Simulation summary

## rhombohedral Sn4Pt3 (R-3m)
MS1 results
electronic DOS in a window of about ±0.4 eV centered on the Fermi energy: 0.323 states/eV per atom

## orthorhombic ZrHf5P2As2 (Amm2)
hybrid DFT (HSE06) results
electronic DOS in a window of about ±0.4 eV centered on the Fermi energy: 0.358 states/eV per atom
energy relative to the composition-weighted average of Hf3PAs and Zr3PAs in their Cmcm forms: 4.466 meV/atom